* Mg2CdNd (space group Fm-3m, No. 225): hybrid DFT (HSE06) ΔH_mix relative to Mg3Nd (Fm-3m) and Cd3Nd (Fm-3m) -5.273 meV atom⁻¹, Poisson's ratio from the Hill-averaged bulk and shear moduli 0.375, vL (polycrystal) 4.925 km s⁻¹, aggregate shear-wave velocity VS 2.204 km s⁻¹, elastic Debye temperature θD 251.4 K